Computed values

According to DFT-PBEsol, Te-doped polar orthorhombic HfO2 (Pca2₁) with Te on 12.5% of cation sites (σ = 0, Hf28Te4O64 SQS (one configuration), homogeneous P reversal through P4_2/nmc) (remark: the same calculation in r2SCAN+rVV10 missed its lab check; the tetragonal structure is distorted; real films switch at far lower fields) has an intrinsic coercive field from the path's steepest slope (forward) of 32.2 MV/cm and an intrinsic coercive field from the path's steepest slope (backward) of 20.6 MV/cm. At the LAK on r2SCAN geometries level, an In atom (bonded to 5 O; 3.84 Å from the defect) at an O vacancy (charge +2; the missing O was bonded to 1 In and 3 Zn; nearest metals Zn at 1.8 Å, Zn at 2.4 Å, Zn at 2.5 Å, Zn at 2.9 Å and In at 3.2 Å) in a-InGaZnO (In:Ga:Zn = 5:1:6) (remark: such values missed their lab check, which had only other elements; a learned potential made the glass) shows a quadrupole coupling C_Q of ¹¹⁵In of 261 MHz. At the r2SCAN+rVV10 level, wurtzite ZnO with Na on 8.33% of the cation sites and Y on 8.33% of the cation sites (stress-free, one quasi-random Zn40Na4Y4O48 cell) (remark: not checked against measurements) shows an electromechanical coupling kt² of 13.9 %. According to r2SCAN on HSE06 geometries, Hf-site Al in monoclinic hafnia (P2_1/c) (charge 0, spin 1/2, about C1 symmetry, nucleus: Hf with 7 O at 2.03 to 2.29 Å, 2.29 Å from the atom with the most spin) (remark: a lower, rearranged state exists) has a net spin on the atom (in its Voronoi cell) of -0.011 electrons. According to PBE0-D3(BJ)/SMD//B3LYP-D4, the Si–H bond-breaking reaction of Si(SiH3)F2–H, a cluster model for Si, with F⁻(aq) (explicit solvation by 3 further H2O, 1 mol dm⁻³ etchant, by an associative mechanism) (remark: this method missed its lab check) has a Gibbs energy of the reactant complex relative to the separated reactants (25 °C) of 41.2 kJ/mol, a Gibbs energy of the first transition state relative to the separated reactants (Si-F forms and Si-O forms, 25 °C) of 82.0 kJ/mol, a Gibbs energy of the intermediate relative to the separated reactants (adduct, 25 °C) of 23.1 kJ/mol, a Gibbs energy of the second transition state relative to the separated reactants (Si-H breaks and 3 H transfers, 25 °C) of 68.5 kJ/mol and a Gibbs energy of the product complex relative to the separated reactants (25 °C) of -92.3 kJ/mol. According to r2SCAN+rVV10, a free-standing (112) film of 12 cation layers cut from tetragonal (P42/nmc) Hf0.5Zr0.5O2 (indexed on a 3.6 × 3.6 × 5.2 Å cell, Hf and Zr in alternate planes, bare) (remark: not checked against measurements; it may have no barrier to the lower form; only metastable) has a mean bond length of O bound to 2 cations (at the surface) of 2.02 Å, a mean Bader charge of O bound to 2 cations (at the surface) of -1.25 e, a mean bond length of O bound to 3 cations (at the surface) of 2.11 Å and a mean Bader charge of O bound to 3 cations (at the surface) of -1.31 e. According to scalar-relativistic ωB97M-V, an isolated pair of neutral Na and I atoms (lowest electronic state found, relative to the separate atoms) (remark: not checked against measurements) has an interaction energy (0.5 Å apart) of 1124.1 eV, an interaction energy (0.6 Å apart) of 657.0 eV, an interaction energy (0.7 Å apart) of 410.1 eV, an interaction energy (0.8 Å apart) of 255.9 eV, an interaction energy (0.9 Å apart) of 159.0 eV and an interaction energy (1 Å apart) of 100.5 eV. According to rev-vdW-DF2, CH2CHCH adsorbed on the Si-terminated CoSi2(111) surface has a shortest bond from adsorbate C to surface Si of 1.86 Å, a shortest bond from adsorbate C to surface Co of 2.10 Å, a C-H bond length within the adsorbate of 1.10 Å and a longest C-C bond length within the adsorbate of 1.49 Å. At the harmonic transition-state theory on rev-vdW-DF2 level, breakdown of Al(CH3)2Br already adsorbed on molybdenum (321) into Al(CH3)Br* and CH3* (remark: this method missed its lab check on barriers; the saddle is mainly another motion than the bond's breaking; further bonds break past the saddle) shows a log10 of the forward rate constant in s⁻¹ (200 °C) of 12.4, a log10 of the forward rate constant in s⁻¹ (300 °C) of 12.5, a log10 of the forward rate constant in s⁻¹ (400 °C) of 12.6, a log10 of the backward rate constant in s⁻¹ (300 °C, per site at unit coverages) of 7.7 and a log10 of the reaction probability per collision from the gas (300 °C) of 0.0. At the hybrid DFT (HSE06) level, Sb-site B in α-antimony(III) telluride (μ_i = μ_i(pure element) for every species) (remark: an unsure finite-size correction; not checked against measurements) shows a formation energy with Fermi level in mid gap of 1.82 eV, a most stable charge with Fermi level in mid gap of 0.00 e and a formation energy with Fermi level at valence band top (charge 0) of 1.82 eV. At the scalar-relativistic CCSD(T) level, a two-atom system of uncharged Al and Cu in free space (lowest electronic state found, head-on collision, vs. center-of-mass energy) (remark: not checked against measurements) shows a distance of closest approach (at 1 eV) of 1.676 Å, a distance of closest approach (at 3 eV) of 1.570 Å, a distance of closest approach (at 10 eV) of 1.365 Å, a distance of closest approach (at 30 eV) of 1.126 Å, a distance of closest approach (at 100 eV) of 0.879 Å and a distance of closest approach (at 300 eV) of 0.671 Å. According to r2SCAN-D4//ωB97X-D3(BJ), gaseous CrF4 (name: chromium tetrafluoride) (remark: not checked against measurements) has a vertical ionization energy of 11.61 eV, an adiabatic ionization energy of 11.38 eV, a vertical electron affinity of 1.47 eV, an adiabatic electron affinity of 2.76 eV and an anion vertical detachment energy of 3.78 eV. At the DFT (r2SCAN) level, O-site N paired with O-site F in B4 zinc(II) oxide (charge 0, Cs symmetry, local vibrational mode: the highest of 4, mainly a stretch of Zn-N) (remark: its lab check passed, but had no case like this) shows an isotope shift of the harmonic wavenumber (¹⁵N in place of ¹⁴N at the defect's N) of -20.1 cm-1. At the r2SCAN+SOC + Boltzmann transport with a constant relaxation time level, Li2 Pt1 Sb1 (F-43m) (after r2SCAN structural relaxation) (remark: the same calculation in r2SCAN missed its lab check on Hall coefficients for a constant mean free path) shows an ordinary weak-field Hall coefficient at 295 K (negative if electron-like) of 2.54 ×10⁻¹⁰ m³/C. At the HSE06 (partly with r2SCAN force constants) + T-matrix and Boltzmann transport level, an interstitial H atom in zinc-blende aluminium phosphide (1×10²⁰ cm⁻³ of defects in the +1 charge state, neglecting phonon-carrier scattering) (remark: the same calculation in r2SCAN missed its lab check on dopants that give free carriers; the defect's scattering is probably a little low; rough, as an atom is too loosely held to be harmonic) shows a lattice thermal conductivity at 200 K of 57.5 W/(m K), a lattice thermal conductivity at 400 K of 34.9 W/(m K) and a lattice thermal conductivity at 600 K of 25.2 W/(m K). At the ωB97M-V/C-PCM//B3LYP-D4 level, In-O bond breaking by H3PO4(aq) in In2O3 modeled as an In(OH)F(H2O)-OIn(OH)2(H2O) cluster (3 additional explicit water molecules, 1 M etchant, alternative to the lowest pathway found, incoming group binds to the metal first) (remark: this method missed its lab check; the metal has fewer neighbors than in many solids, so may react far more easily than its film; the metal may hold too few waters; ωB97M-V's barriers on metals are below measured ones; forms with a further bridge, which can be much lower, were left out) shows a Gibbs energy barrier at 25 °C (largest rise from the reactants or any minimum reached first) of 73.3 kJ/mol.